Formula, Symmetry, Theory, Result
Hf₄AlN₂S, No. 187, r2SCAN meta-GGA, Drude plasma frequency 4.19 eV; rms Fermi velocity ⟨v_F²⟩^(1/2) 5.66 ×10⁵ m/s; λ × ρ0 16.4 ×10⁻¹⁶ Ω m²; lowest plasma frequency ωp 2.84 eV; maximum Drude plasma frequency 4.72 eV; ρ0λ along the best axis 13.2 ×10⁻¹⁶ Ω m²
MgAc₂N₂Br₂, No. 139, r2SCAN+rVV10, formation energy relative to the convex hull 0.0 meV per atom; cohesion energy 4.91 eV/atom; ρ_calc 7.36 g/cm3; spin-orbit-corrected formation energy per atom -1.748 eV/atom
SrZrO3, R-3, r2SCAN with spin–orbit coupling, hole-band spin splitting 0.00 meV; linear spin-splitting coefficient for holes 0.00 eV Å; SOC-induced conduction-band spin splitting 0.00 meV; coefficient α of the linear-in-k spin splitting in the conduction band 0.00 eV Å
C₂H₇N₃O₃, No. 33, r2SCAN+rVV10, formation energy relative to the convex hull 269 meV per atom; cohesion energy 4.10 eV/atom; ρ_calc 1.68 g/cm3
Fe₄ScSi₂, No. 58, r2SCAN meta-GGA, DOS at the Fermi level 0.49 per eV per atom
Cs₃RbTe₂O₆, No. 164, r2SCAN+rVV10 shifted to the HSE06 gap, n(E ⊥ c) at 589 nm 1.80; nc(589 nm) 1.72
TlBa2LaCu2O7, Pmm2, r2SCAN shifted to the HSE06 gap, theoretical offset of the absorption onset above the band gap 0.11 eV; direct-transition absorption onset at α = 10 × 10⁴ cm⁻¹ 3.03 eV; α_dir(589 nm) 0.00 per μm; photovoltaic efficiency limit of a 0.5 μm film from direct optical transitions 8.8 %
InScPb₂S₅, No. 36, r2SCAN meta-GGA, In 5p orbital occupancy per atom 1.6; S 3p orbital occupancy per atom 4.7; DOS-weighted average of E − E_VBM over occupied S 3p states -2.17 eV
C12H8F12I2N2, P-1, r2SCAN+rVV10, average atomic basin volume of carbon from Bader analysis 6.6 Å3; average atomic basin volume of hydrogen from Bader analysis 6.3 Å3; average atomic basin volume of nitrogen from Bader analysis 22.0 Å3; average atomic basin volume of iodine from Bader analysis 44.5 Å3; average atomic basin volume of fluorine from Bader analysis 14.5 Å3
AlCuPdNi, No. 216, r2SCAN meta-GGA, nickel 3d density of states at the Fermi energy per eV per nickel atom 0.80; palladium 4d density of states at the Fermi energy per eV per palladium atom 0.31; copper 3d density of states at the Fermi energy per eV per copper atom 0.11; aluminum 3p density of states at the Fermi energy per eV per aluminum atom 0.46
MoNpNa₂O₆, No. 14, r2SCAN meta-GGA, E(VB) − E(VB−1) in the spin channel of the valence-band maximum 0.00 eV
YAuGeS3, Cmcm, r2SCAN meta-GGA, energy offset between the first and second valence bands 0.28 eV